First-principles data

diamond cubic silicon (Fd$\bar{3}$m), $\mathrm{Cd_{Si}}$ center, charge -1, spin 1/2, about Cs symmetry, nucleus: Si with 4 Si at 2.34 to 2.36 Å, 6.12 Å from the atom with the most spin by hybrid DFT (HSE06) (remark: sensitive to the k-mesh; the isotropic part lacks core polarization) => eigenvalue of A(²⁹Si) closest to zero -5.36 MHz, middle principal silicon-29 HFC value by magnitude -5.59 MHz, silicon-29 hyperfine interaction along the principal axis of strongest coupling -14.0 MHz
4H-silicon carbide, $\mathrm{Mg_{Si}}$ center, 4H polytype, charge 0, spin 1, on the quasi-cubic site of Si, about Cs symmetry, nucleus: Si with 4 C at 1.85 to 1.90 Å, 3.76 Å from the atom with the most spin, mean of 2 alike by hybrid DFT (HSE06) (remark: the isotropic part lacks core polarization) => eigenvalue of A(²⁹Si) closest to zero 11.8 MHz, middle principal silicon-29 HFC value by magnitude 14.4 MHz, silicon-29 hyperfine interaction along the principal axis of strongest coupling 15.0 MHz
sinoite (disilicon dinitride oxide), $\mathrm{Ti_{Si}}$ center, charge -2, spin 1, about C1 symmetry, nucleus: Si with 1 O at 1.64 Å and 3 N at 1.64 to 1.75 Å, 3.01 Å from the atom with the most spin by hybrid DFT (HSE06) (remark: this charge is never the stable one; the ground state is unsure; the isotropic part lacks core polarization) => eigenvalue of A(²⁹Si) closest to zero -13.8 MHz, middle principal silicon-29 HFC value by magnitude -14.8 MHz, silicon-29 hyperfine interaction along the principal axis of strongest coupling -15.9 MHz
low quartz (silicon dioxide), $\mathrm{As_{Si}}$–$\mathrm{F_{i}}$ complex, charge -1, spin 1/2, about C1 symmetry, nucleus: Si with 4 O at 1.59 to 1.63 Å, 3.04 Å from the atom with the most spin by hybrid DFT (HSE06) (remark: this charge is never the stable one; the isotropic part lacks core polarization) => eigenvalue of A(²⁹Si) closest to zero 7.23 MHz, middle principal silicon-29 HFC value by magnitude 8.41 MHz, silicon-29 hyperfine interaction along the principal axis of strongest coupling 9.59 MHz
tetragonal HfSiO$_4$ (hafnium orthosilicate) (I4$_1$/amd), $\mathrm{N_{O}}$–$\mathrm{H_{i}}$ complex, charge -1, spin 1/2, about C1 symmetry, nucleus: Si with 4 O at 1.61 to 1.63 Å, 3.68 Å from the atom with the most spin by hybrid DFT (HSE06) (remark: this charge is never the stable one; the isotropic part lacks core polarization) => eigenvalue of A(²⁹Si) closest to zero -0.10 MHz, middle principal silicon-29 HFC value by magnitude -0.77 MHz, silicon-29 hyperfine interaction along the principal axis of strongest coupling -3.82 MHz
zinc-blende SiGe (F-43m), vacancy of Ge next to interstitial F, an ordered alloy, charge -1, spin 1, about Cs symmetry, nucleus: Si with 4 Ge at 2.40 to 2.42 Å, 2.42 Å from the atom with the most spin, mean of 2 alike, the lower in isotropic coupling's size of 2 such by hybrid DFT (HSE06) (remark: the isotropic part lacks core polarization) => eigenvalue of A(²⁹Si) closest to zero -8.10 MHz, middle principal silicon-29 HFC value by magnitude -9.09 MHz, silicon-29 hyperfine interaction along the principal axis of strongest coupling -16.3 MHz
beta-silicon nitride, $\mathrm{H_{i}}$–$\mathrm{O_{i}}$ complex, charge 0, spin 1/2, about C1 symmetry, nucleus: Si with 4 N at 1.71 to 1.75 Å, 2.94 Å from the atom with the most spin by hybrid DFT (HSE06) (remark: this charge is never the stable one; the isotropic part lacks core polarization) => eigenvalue of A(²⁹Si) closest to zero 7.68 MHz, middle principal silicon-29 HFC value by magnitude 10.0 MHz, silicon-29 hyperfine interaction along the principal axis of strongest coupling 10.1 MHz